Computed values

Task: estimate the TASK on r²SCAN+rVV10 geometries result for a ferroelectric Pca2_1 Hf0.5Zr0.5O2(001) film sandwiched between W(110) electrodes under short-circuit conditions (8 cation planes thick, ordered alloy, bcc W strained to fit the film, abrupt single-domain model, polarization counted from cubic fluorite, with 1/2 O removed for each outermost cation at its top interface, polarized toward the top interface) (remark: not checked against measurements).
Answer: Φ_n(top interface) − Φ_n(stoichiometric top interface) -0.95 eV

Task: estimate the r²SCAN+rVV10 result for an inhibitor layer of ethanol (bound by EtOH + OH* → C2H5O* + H2O) on amorphous SiO2 with 4.1×10¹⁴ OH/cm² (in-plane cell area 1.45 nm², areal density of 0.7 molecules/nm²) (remark: one patch of a glass that a learned potential made; the slab has a lower form; this layer may not form).
Answer: van der Waals footprint of the molecules as a fraction of the surface area 0.14, largest pinhole diameter 11.1 Å and mean height of the topmost atoms of the molecules above the surface 1.4 Å

Q: What does r²SCAN give for P42/nmc tetragonal Hf0.5Zr0.5O2, Al on 6.25% of cation sites, compensating O vacancies on 1.56% of O sites (0% biaxial strain relative to the polar phase's (001) plane, lowest-energy orientation for this phase, one Hf15Zr15Al2O63 SQS cell) (remark: not checked against measurements; the tetragonal cell is distorted, and is tetragonal only on average)?
A: The average high-frequency dielectric constant ε_∞ is 4.70.

Task: estimate the ωB97M-V/SMD//B3LYP-D4 result for the scission by HF(aq) with H3PO4(aq) of the Si–N bond in the Si(OH)3-N(SiH3)2 cluster model of SiN_x (1 M pre-complexed etchant, +3 explicit H2O, associative route) (remark: this method missed its lab check; the change with temperature is unreliable; ωB97M-V's Si-N barriers are far below those from measured etch rates).
Answer: overall free-energy barrier ΔG‡ (80 °C, largest climb from the reactants or any earlier minimum) 70.8 kJ/mol, log₁₀(k_TST/s⁻¹) per bond (80 °C, [preassociated etchant] = 1 M) 2.4, overall free-energy barrier ΔG‡ (160 °C, largest climb from the reactants or any earlier minimum) 89.5 kJ/mol and log₁₀(k_TST/s⁻¹) per bond (160 °C, [preassociated etchant] = 1 M) 2.2

Task: estimate the r²SCAN with HSE06 band edges result for interstitial Al in zinc-blende GaP (F-43m) (remark: a lower state may be missing; an unsure finite-size correction; such peaks were too low in GaN).
Answer: PL peak position for radiative electron capture by the +3 charge state 1.50 eV

Q: What does rev-vdW-DF2 give for SiBr3CH3(ads) on Si-terminated WSi2(112), tetragonal phase?
A: The C–H bond length in the adsorbate is 1.10 Å, the C–Si bond length in the adsorbate is 1.85 Å and the maximum Si-Br bond length within the adsorbate is 2.24 Å.

Q: What does r²SCAN give for an In atom (bonded to 5 O; 3.90 Å from the defect) at an O vacancy holding two H (charge 0; as two H on metals; the missing O was bonded to 1 In, 1 Ga and 2 Zn; nearest metals In at 1.9 Å, Ga at 2.0 Å, Zn at 2.1 Å, Zn at 2.2 Å and Zn at 3.6 Å) in amorphous InGaZnO_x (In/Ga/Zn molar ratio 2/1/1) (remark: such values missed their lab check, which had only other elements; a learned potential made the glass)?
A: The ¹¹⁵In NMR quadrupolar coupling parameter C_Q is -287 MHz and the electric field gradient asymmetry parameter is 0.69.

Q: What does HSE give for wurtzite AlN with Zn on 8.33% of the cation sites and Zr on 8.33% of the cation sites (stress-free, one quasi-random Al40Zn4Zr4N48 cell, single domain) (remark: not checked against measurements)?
A: The piezoelectric stress coefficient e33 is 1.77 C m⁻², the piezoelectric stress coefficient e31 is -0.65 C m⁻², the piezoelectric stress coefficient e15 is -0.32 C m⁻² and the effective piezoelectric stress coefficient e31,f of a clamped film is -1.30 C m⁻².

Task: estimate the RPBE//r²SCAN+rVV10 result for the reaction La* + F* + C2H6(g) → La(C2H5)* + HF(g) at a top La atom (originally bonded to 9 F) on LaF3(0001) (1.33 nm² cell) (remark: not checked against measurements).
Answer: ΔE of ligand uptake 3.29 eV

Q: What does ωB97X-D3(BJ) give for gaseous TaCpCl4⁺ (doublet, cation of: tetrachloro(cyclopentadienyl)tantalum)?
A: The lowest integrated spin density on a single Cl atom (Hirshfeld partitioning) is 0.00 and the maximum Hirshfeld spin population on a single Cl atom is 0.49.

Q: What does r²SCAN+rVV10//PBE0-D3(BJ) give for the gas-phase reaction AlH2(EtCp) → AlH + cyclo[C(CH2CH3)CHCH2CHCH] (remark: the same calculation in ωB97M-V missed its lab check on main-group barriers; the saddle lies below the separated products; a bond opens before this saddle, over an unknown barrier)?
A: The activation enthalpy of an individual reaction step at 298 K is 190.7 kJ/mol.

Q: What does GGA-PBEsol give for Y_Au in cubic gold (Au) (Fm-3m, #225) (remark: this method missed its lab check)?
A: The change in defect formation energy at -1.5% volumetric strain under hydrostatic deformation is 130 meV, the change in defect formation energy at +1.5% volumetric strain under hydrostatic deformation is -126 meV, the change in defect formation energy at -2% biaxial strain in the (111) plane is 88 meV, the change in defect formation energy at +2% biaxial strain in the (111) plane is -121 meV, the formation energy change ΔE_form (uniaxial stress ∥ [100], -1% strain) is 2 meV and the formation energy change ΔE_form (uniaxial stress ∥ [100], +1% strain) is -10 meV.

Task: estimate the r²SCAN+rVV10 result for a coherent, periodic (001) multilayer of perovskite-phase SrTiO3 and SrHfO3 (1 and 1 cation planes in turn, stress-free, space group Pc, pseudocubic axes a ≤ b) (remark: this method missed its lab check; the cell is polar, so this may be a frozen ferroelectric's response; its symmetry isn't settled; omits the quantum motion that keeps real SrTiO3 non-polar).
Answer: soft-mode frequency ω_s in the a direction 22 cm⁻¹, soft-mode frequency along the b axis 22 cm⁻¹, wavenumber of the soft transverse optical phonon polarised along c 195 cm⁻¹, soft-mode fraction of the ionic dielectric constant along a 0.13, soft-mode fraction of the ionic dielectric constant along b 0.13 and soft-mode dielectric strength normalised to the sum over all polar phonons (E ∥ c) 0.66

Task: estimate the r²SCAN+rVV10 result for bare TiC(100) (1.21 nm² cell).
Answer: work function (WF) 4.50 eV

Task: estimate the RPBE//rev-vdW-DF2 result for the reaction Ru(CO)3* → Ru(CO)2* + CO* on Ru/Si-terminated CsCl-type RuSi(110) (remark: this method puts whole depositions too far uphill).
Answer: surface reaction energy ΔE, each adsorbate in its own cell -0.26 eV

Task: estimate the transition-state theory on optB88-vdW//r²SCAN+rVV10 result for the reaction Ru(EtCp)2 → C14H17Ru* + H* (by C-H scission, on the surface's metal atoms; Ru(EtCp)2 = bis(ethylcyclopentadienyl)ruthenium) on Ru(0001) with O adatoms occupying 25% of the hcp hollow sites in a (2×2) array (10 Pa gas pressure, 1.01 nm² cell) (remark: r2SCAN+rVV10 missed its lab check on sticking probabilities).
Answer: decadic logarithm of the reverse reaction rate constant, k in s⁻¹, at 250 °C 10.9 and base-10 logarithm of the reactive sticking coefficient, 250 °C 0.0

Task: estimate the ωB97M-V//ωB97X-D3(BJ) result for the gas-phase dissociative electron attachment e⁻ + Al(OiPr)3 → Al(OiPr)2⁻ + OiPr (remark: not checked against measurements).
Answer: thermochemical onset at 0 K 3.42 eV

Task: estimate the transition-state theory on optB88-vdW//r²SCAN+rVV10 result for tetraisopropoxohafnium adsorbed on clean W(110) (supercell area of 1.48 nm²) (remark: not checked against measurements).
Answer: Arrhenius activation energy for molecular desorption (250 °C) 3.57 eV, log10 of the molecular desorption rate constant in s⁻¹ at 150 °C -19.6, log10 of the molecular desorption rate constant in s⁻¹ at 250 °C -11.4, log10 of the molecular desorption rate constant in s⁻¹ at 350 °C -5.9 and log10 of the molecular desorption rate constant in s⁻¹ at 450 °C -2.0

Q: What does GGA-PBEsol give for Ga-substituted polar orthorhombic Hf0.5Zr0.5O2 with Ga on 6.25% of cation sites and 1.56% of the O sites vacant to compensate it ((111)-oriented film, ε = +2% (biaxial), one Hf15Zr15Ga2O63 special quasirandom structure, monodomain, x1 along the long cell axis, x3 along P referenced to fluorite) (remark: not checked against measurements; functionals disagree widely)?
A: The effective piezoelectric coefficient d33,f of a clamped film along the film normal is -0.39 pm/V.

Q: What does RPBE-D3//r²SCAN+rVV10 give for BF3 adsorbed on OH-terminated 4H-SiC(0001), with one OH on each top Si atom (coverage 1.02 × 10¹⁴ cm⁻², molecular state) (remark: not checked against measurements; an idealized termination)?
A: The adsorption energy, defined as E(adsorbate/surface) − E(surface) − E(free adsorbate) is -0.13 eV.

Q: What does PBEsol Born charges give for the cell's unreacted Si-H bonds (9, held in place) around the step Si2H5* → SiH* + SiH4(g) (at two bonded surface atoms (Si-Si2H5 and Si-H)) on otherwise hydrogen-covered silicon (110) face (simulation cell of 1.3 nm²) (remark: not checked against measurements; rough, from few k-points)?
A: The total IR intensity of their stretching modes before the reaction step (electric field normal to the surface) is 51 km/mol.

Task: estimate the r²SCAN+rVV10 result for one CH4 molecule in methylated silica glass (SiCOH) with equal numbers of methyl groups and Si atoms (simulation cell Si22C22O33H66) (lowest-energy interstitial site of one cell, centre 2.81 Å from the nearest pristine host atom, shortest nonbonded contact H···H 2.43 Å) (remark: not checked against measurements; the glass is a bond-switching model).
Answer: incorporation energy E_inc (free-gas reference, negative means bound) -0.29 eV and zero-point energy correction to the solution energy 0.04 eV

Q: What does r²SCAN+rVV10 give for Rh4 cluster adsorbed on clean alpha-Al2O3(0001) (most stable structure located, not reacted with the substrate) (remark: this method missed its lab check; the flat form isn't level)?
A: The cluster binding energy per atom vs. separated adatoms on the surface (positive = bound) is 1.39 eV, the adatom detachment energy (one atom, final state an isolated adatom) is 2.41 eV, the energy per atom relative to the bulk metal is 2.29 eV, the average binding energy per atom of the supported cluster, free-atom reference (positive = bound) is 3.50 eV and the energy required to break up into separate 2- and 2-atom clusters on the surface is 2.78 eV.

Task: estimate the HSE06 on r²SCAN geometries result for an In atom (bonded to 6 O; 2.87 Å from the defect) at interstitial H (charge -1; as H on metal; nearest metals Ga at 1.7 Å, In at 1.7 Å, Ga at 2.6 Å, In at 2.9 Å and In at 3.4 Å) in amorphous In-Ga oxide (In:Ga = 3:1) (remark: such values missed their lab check, which had only other elements; a learned potential made the glass; usually not the lowest form at this charge; includes a lasting rearrangement of the glass; the sign means little, as η is near 1).
Answer: ¹¹⁵In NMR quadrupolar coupling parameter C_Q 138 MHz